DFT results

With r2SCAN meta-GGA, we obtain for Pb2WTiO6 in C2/m, No. 12 a calculated VBM–CBM gap of 0.00 eV.